DFT results

Compound & System & Method & Remark & Quadrupole coupling C_Q of ¹⁷O [MHz] \\
\hline
a-InGaZnO$_{4}$ at a low density of 5.53 g/cm³ & O atom (bonded to 3 Ga at 1.84 to 1.95 Å), defect-free, melt-quenched sample 1 & LAK on r2SCAN geometries & such values missed their lab check; a learned potential made the glass & 5.67 \\